Cu2Te [Cmcm, no. 63] was studied in rVV10, where its average DOS within approximately ±0.2 eV of the Fermi level equals 0.457 states/eV per atom. Within PBEsol, a (11-20)-oriented film of FePtO2 (about 8 Å thick (on the ordered crystal's own axes)) is found to have an average DOS within approximately ±0.2 eV of the Fermi level of 0.795 states/eV per atom, a spin polarisation near the Fermi level of -24.91 % and a max. atomic spin moment ms of 2.792 μB. Ru2USi2 [I4/mmm, no. 139] was studied in HSE06 (remark: not the ground state), where its average DOS within approximately ±0.2 eV of the Fermi level equals 0.333 states/eV per atom, its spin polarisation near the Fermi level equals -19.33 % and its max. atomic spin moment ms equals 2.254 μB. As measured, it has an ordered moment of 0.03 μB (for U, low temperature ordered moment). A (100) slab of CoVSrP2 [I-4m2, no. 119] (5.7 Å film) was studied in r2SCAN, where its average DOS within approximately ±0.2 eV of the Fermi level equals 0.497 states/eV per atom, its spin polarisation near the Fermi level equals 30.54 % and its max. atomic spin moment ms equals 1.901 μB. Within HSE06, AlGaHf [P4/nmm, no. 129] is found to have an average DOS within approximately ±0.2 eV of the Fermi level of 0.325 states/eV per atom. Within HSE06, the (11-20) surface of Ag4CuIn3 [P3m1] (6.1 Å film) is found to have an average DOS within approximately ±0.2 eV of the Fermi level of 0.336 states/eV per atom. Within r²SCAN+rVV10, a 2D sheet of Ti2PSe2 [R-3m, no. 166] (1 layer) is found to have an average DOS within approximately ±0.2 eV of the Fermi level of 0.383 states/eV per atom. A (100)-oriented film of Al2Hf3 (about 11 Å thick, with Sn for the outermost Al) was studied in PBEsol, where its average DOS within approximately ±0.2 eV of the Fermi level equals 0.992 states/eV per atom. Within r2SCAN, the (001) surface of Ti3Zn2N [P4132] (8.4 Å film) is found to have an average DOS within approximately ±0.2 eV of the Fermi level of 0.951 states/eV per atom. Within r2SCAN, the (100) surface of TiSiNbGe3 [C2] (4.3 Å film) is found to have an average DOS within approximately ±0.2 eV of the Fermi level of 0.338 states/eV per atom. Within LDA, a (101) slab of Ni2RuY3 [P4/mmm, no. 123] (12.7 Å film) is found to have an average DOS within approximately ±0.2 eV of the Fermi level of 0.701 states/eV per atom. The (11-20) surface of Co4PtNi2 [R3m] (5.1 Å film) was studied in EV93, where its average DOS within approximately ±0.2 eV of the Fermi level equals 1.179 states/eV per atom, its spin polarisation near the Fermi level equals -70.61 % and its max. atomic spin moment ms equals 1.994 μB. Within LDA, a (001) slab of PdRu6Nb5 [Immm, no. 71] (19.1 Å film) is found to have an average DOS within approximately ±0.2 eV of the Fermi level of 0.724 states/eV per atom. SnIn3 [Pm-3m, no. 221] was studied in r²SCAN+SOC (remark: doubtful), where its average DOS within approximately ±0.2 eV of the Fermi level equals 0.377 states/eV per atom and its mean magnitude of the group velocity on the Fermi surface equals 12.02 10⁵ m/s. Within LDA, a (100) slab of SnPt2MgSr [I-4m2, no. 119] (8.7 Å film) is found to have an average DOS within approximately ±0.2 eV of the Fermi level of 0.518 states/eV per atom. The (101) surface of MnGe2 [I4/mcm] (13.2 Å film) was studied in PBEsol, where its average DOS within approximately ±0.2 eV of the Fermi level equals 0.621 states/eV per atom, its spin polarisation near the Fermi level equals 3.10 % and its max. atomic spin moment ms equals 2.243 μB.